DFT results

the cubic LaAlO3(110)/rhombohedral BiI3(01-12) interface was studied in r2SCAN+rVV10 with HSE06 band edges, where its valence band step from BiI3 to LaAlO3 equals -1.09 eV and its conduction band step from BiI3 to LaAlO3 equals 1.78 eV.